We ran SOGGA on monoclinic BaCa2Ag3O6 [C2/m, #12] and found that its ΔE_f is -1.5 eV/atom.
We ran TASK on rhombohedral KAuC2N2 [R-3m, #166] and found that its harmonic mean of the directional hole effective masses is 4.546 mₑ.
We ran DFT (r2SCAN) on monoclinic CaFeRhP2 [C2, #5] and found that its atomic volume is 15 Å³/atom.
When Heusler NbCo2Al [Fm-3m] (-1% uniaxial strain along [001]) is calculated with DFT (r2SCAN), the net magnetic moment μ is 0.5 μB/atom. As measured, unstrained NbCo2Al (Fm-3m) has a saturation moment per atom of 0.338 μB (at 4.2 or 5 K).
When 1T-PtTe2 (-2% biaxial strain in the (0001) plane) is calculated with revTPSS (remark: doubtful: it relaxed to a cell whose proportions differ from the given one's by over 8%), the D(E) averaged from about 0.2 eV below to about 0.2 eV above E_F is 0.435 states/eV per atom, the average Fermi velocity is 5.402 10⁵ m/s, the strain energy is 9.853 meV per atom and the half-trace of the in-plane stress tensor (compression negative) is -3.181 GPa.
When cubic CrFe4Rh [F-43m, #216] is calculated with DFT (PBEsol) (remark: doubtful; without LO-TO splitting), the maximum zone-center phonon frequency (no LO-TO splitting) is 387 cm-1.
We ran hybrid DFT (HSE06) on trigonal La3YLu2O9 [P3m1, #156] (-1% biaxial strain in the (10-10) plane) and found that its theoretical lowest direct band-gap energy E_dir is 5.418 eV.
We ran DFT-LDA on trigonal CoCu2 [P-3m1, #164] (-1.5% biaxial strain in the (0001) plane) and found that its D(E) averaged from about 0.2 eV below to about 0.2 eV above E_F is 0.815 states/eV per atom, its average Fermi velocity is 3.724 10⁵ m/s, its DOS spin polarization near E_F is -49.82 %, its maximum spin magnetic moment on a single atom is 1.372 μB, its MCA energy (positive for easy-axis anisotropy) is 0.017 meV per atom and its magnetocrystalline anisotropy energy density (positive for an easy axis) is 0.255 MJ/m³.
When monoclinic CsUO3Br [P21/m, #11] (+2% uniaxial strain along [010]) is calculated with DFT (PBEsol), the atomic volume is 24 Å³/atom.
We ran DFT-LDA on tetragonal Co4Ga [I4/m, #87] and found that its ΔE_f is -0.1 eV/atom.
We ran LDA (VWN) on trigonal Mo2S2SeTe [P3m1, #156] (remark: doubtful) and found that its conduction-band effective mass is 0.59 mₑ.
When trigonal Hf4ZrSSe9 [P3m1, #156] is calculated with r²SCAN+D3(BJ)-ATM, the theoretical lowest direct band-gap energy E_dir is 1.227 eV.
We ran DFT (PBEsol) on orthorhombic IrGa2O6 [Pnnm, #58] (+1% uniaxial strain along [100]) and found that its D(E) averaged from about 0.4 eV below to about 0.4 eV above E_F is 0.495 states/eV per atom, its strain energy is 0.173 meV per atom and its uniaxial stress (+ tensile, − compressive) is 0.814 GPa.
We ran DFT (PBEsol) on tetragonal Zr3Co2Cu [P4/mmm, #123] (+1% biaxial strain in the (001) plane, other dimensions held) and found that its D(E) averaged from about 0.2 eV below to about 0.2 eV above E_F is 0.946 states/eV per atom, its strain energy is 2.704 meV per atom and its half-trace of the in-plane stress tensor (compression negative) is 3.260 GPa.
We ran PET-OMat-S (machine-learned potential) on cubic MnIrCuZn [F-43m, #216] (remark: not the ground state) and found that its atomic volume is 14 Å³/atom.
We ran PET-MAD-S 1.6 (machine-learned potential) on tetragonal Ti4ZrC4 [I4/m, #87] and found that its Voigt–Reuss–Hill shear modulus is 122.4 GPa, its Hill Young's modulus E_H is 299.9 GPa, its C11 is 360.0 GPa, its C12 is 80.51 GPa, its C13 is 94.21 GPa and its C33 is 380.8 GPa.
We ran DFT (PBEsol) on monoclinic Ba3Sr3Pb2SbGe3 [C2, #5] and found that its D(E) averaged from about 0.4 eV below to about 0.4 eV above E_F is 0.544 states/eV per atom, its Voigt–Reuss–Hill shear modulus is 20.56 GPa, its Hill Young's modulus E_H is 51.15 GPa, its ν_VRH is 0.244, its longitudinal sound speed in the polycrystalline material is 3.204 km/s and its transverse sound velocity v_t of the polycrystalline aggregate is 1.864 km/s.
We ran PBEsol+DMFT on rhombohedral TaV2C2 [R-3m, #166] (+0.8% biaxial strain in the (11-20) plane) and found that its max. long-lived d moment (PM state) is 0.149 μB, its instantaneous d-shell moment (maximum over sites) is 1.783 μB and its quasiparticle mass renormalisation is 1.216.
We ran PBEsol+DMFT on tetragonal Fe5Co2Pd [I-4m2, #119] and found that its max. long-lived d moment (PM state) is 2.330 μB and its instantaneous d-shell moment (maximum over sites) is 2.637 μB.
When rhombohedral Ca8InN4 [R-3m, #166] is calculated with PET-OMat-S (machine-learned potential), the Voigt–Reuss–Hill shear modulus is 11.72 GPa, the Hill Young's modulus E_H is 30.53 GPa, the C11 is 84.28 GPa, the C12 is 23.75 GPa, the C13 is 8.96 GPa and the C33 is 25.13 GPa.
We ran BEEF-vdW on tetragonal Y2Ni4AlSi3 [P-4m2, #115] and found that its D(E) averaged from about 0.2 eV below to about 0.2 eV above E_F is 0.554 states/eV per atom.
We ran MACE-MPA-0 (machine-learned potential) on cubic Pd3Al [Pm-3m, #221] and found that its incompressibility is 148 GPa.
We ran BLYP on trigonal RuNi3Co2 [P3m1, #156] and found that its D(E) averaged from about 0.2 eV below to about 0.2 eV above E_F is 1.426 states/eV per atom, its DOS spin polarization near E_F is -47.17 % and its maximum spin magnetic moment on a single atom is 1.740 μB.
When triclinic C4Cl4S3 [P-1, #2] is calculated with r²SCAN+D3(BJ), the frequency of the lowest Γ-point optical mode (negative values denote imaginary frequencies) is 40.44 cm-1.